Calculated properties

CuBiSe2 (space group P3m1) by PBE (remark: doubtful) => Fermi-surface average of vF 3.761 10⁵ m/s
ZnEuTe2 (space group R-3m) by LDA (VWN) => Fermi-surface average of vF 1.331 10⁵ m/s, max. atomic spin moment ms 6.769 μ_B
AsAlNSb (space group P3m1), cell parameters taken from InAlNSb by LDA (remark: doubtful) => Fermi-surface average of vF 7.246 10⁵ m/s
L11 CuNi by PBEsol => Fermi-surface average of vF 3.490 10⁵ m/s
AuSbS2 (space group P4mm) by PBE+D3(BJ) => Fermi-surface average of vF 9.624 10⁵ m/s
CuCoOSe (space group R3m), on the lattice of PdCoOSe by vdW-DF-C09 (remark: doubtful) => Fermi-surface average of vF 1.410 10⁵ m/s
Cu3Au-type Pt3V, -1% isotropic strain within the (111) plane by PBE (remark: doubtful) => Fermi-surface average of vF 2.566 10⁵ m/s
argentous fluoride (space group Fm-3m), cell parameters taken from NaF by LDA => Fermi-surface average of vF 2.479 10⁵ m/s, c11 299.9 GPa, c12 183.2 GPa, c44 -37.15 GPa